DFT results

## KMoH₂Cl₈ (P1̄, #2)
r2SCAN+U+rVV10 results
heat of formation: -1.01 eV/atom

## HfCo5 (F-43m)
r2SCAN results
heat of formation: -0.12 eV/atom

## Mn₃Pd₅Sn₂ (R3̄m, #166)
r2SCAN results
heat of formation: -0.52 eV/atom

## FeIr₆Ga (P4/mmm, #123)
r2SCAN results
heat of formation: -0.08 eV/atom

## KGaThCl6 (P-31c)
r2SCAN+rVV10 results
heat of formation: -2.08 eV/atom

## CoPS (Pbca, #61)
r2SCAN results
heat of formation: -0.61 eV/atom

## Ni₂PdZn₃ (P4/mmm, #123)
r2SCAN results
heat of formation: -0.35 eV/atom

## Y₃Ni₇Rh₂ (R3̄m, #166)
r2SCAN results
heat of formation: -0.39 eV/atom

## Fr₂LiTaSe₄ (Fddd, #70)
r2SCAN+rVV10 results
heat of formation: -1.31 eV/atom

## C₂₄H₂₀N₂O₁₀ (P1, #1)
r2SCAN+rVV10 results
heat of formation: -0.39 eV/atom

## Li₄FeZrO₆ (C2, #5)
r2SCAN+U results
heat of formation: -2.41 eV/atom

## C17H15NO4 (P1)
r2SCAN+rVV10 results
heat of formation: -0.12 eV/atom

## MgRuRhSn (F-43m)
r2SCAN results
heat of formation: -0.44 eV/atom

## Ce₆C₂NCl₃ (C2/m, #12)
r2SCAN results
heat of formation: -1.44 eV/atom

## HfNbRh₆ (P4/mmm, #123)
r2SCAN results
heat of formation: -0.69 eV/atom

## ZrTiCo₂ (P4/mmm, #123)
r2SCAN results
heat of formation: -0.33 eV/atom

## ZnInF₆ (R3̄, #148)
r2SCAN results
heat of formation: -2.30 eV/atom

## PdAuAl (P-62m)
r2SCAN results
heat of formation: -0.62 eV/atom

## CsTlIn₂Br₈ (I4̄, #82)
r2SCAN+rVV10 results
heat of formation: -1.17 eV/atom

## Ta2Ni9Al (P4/mmm)
r2SCAN results
heat of formation: -0.35 eV/atom

## LaZrBi₃ (Pbcm, #57)
r2SCAN+rVV10 results
heat of formation: -0.73 eV/atom

## Ni₅Pt₂ (C2/m, #12)
r2SCAN results
heat of formation: -0.08 eV/atom

## perovskite CdTiO₃ (Pnma, #62)
r2SCAN results
heat of formation: -2.52 eV/atom
lab value: CdTiO3 (phase not stated): formation enthalpy = -1231.8 kJ/mol (298 K)

## Ag₃Au₆In (P2₁/m, #11)
r2SCAN results
heat of formation: -0.09 eV/atom